{"formula": "Sc3InGa2N6", "sg": "Pmmm", "case": "using the Sc3InAl2N6 cell parameters", "xc": "r²SCAN", "computed band gap [eV]": 0.76}